DFT results

| Formula | System | Method | Remark | Frozen-atom removal energy (to take neutral SiCl3 far away with every atom frozen) [eV] |
|---|---|---|---|---|
| hydrogen-terminated silicon (111) surface (one H per topmost atom) after uptake of 3.5 HCl per square nanometer | recoil ejection of SiCl3 from the surface, kick along the outward normal to the group SiCl3 as a whole, which has 1 Si-Si bond to the surface and whose Si lies 1.10 Å below the highest atom, 1.15 nm² cell at 0 K | PBEsol on r2SCAN geometries | the same calculation in r2SCAN missed its lab check on differences between elements' cohesive energies | 2.90 |